CsAsO2 (No. 152) by DFT (PBEsol) → CBM effective mass 0.57 mₑ
Fe6Cu3PdNi2 (P4/mmm), -1.5% biaxial strain in the (001) plane by HSE06 hybrid DFT → calculated band gap 0.00 eV
MgAl2Se4 (No. 111), chemically ordered, P-42m by BEEF-vdW → V/N 26.1 A^3/atom
Mg2Zr2Sc (No. 139) by SevenNet-0 (machine-learned potential) (remark: doubtful: it relaxed to a cell whose proportions differ from the given one's by over 8%) → V/N 23.1 A^3/atom
FeBiTe (No. 14) by WC (remark: doubtful: the gap is so narrow that the bands may be inverted) → hole effective mass (harmonic mean over directions) 0.652 mₑ
CuIn5 (No. 123) by r2SCAN+D3(BJ)-ATM → V/N 22.7 A^3/atom
AlGa (Cmcm), on the lattice of AlSb by DFT (PBEsol) (remark: doubtful) → average DOS within approximately ±0.2 eV of the Fermi level 0.653 states/eV per atom, ⟨vF⟩ 8.324 10⁵ m/s
Fe4Co3Mn (No. 47) by DFT (PBEsol) (remark: doubtful) → average DOS within approximately ±0.2 eV of the Fermi level 1.279 states/eV per atom, spin polarization around the Fermi energy 9.55 %, Voigt–Reuss–Hill shear modulus 138.7 GPa, Hill-averaged Young's modulus 338.3 GPa, largest local magnetic moment (spin contribution) 2.053 μ_B, Voigt-Reuss-Hill Poisson ratio ν_VRH 0.219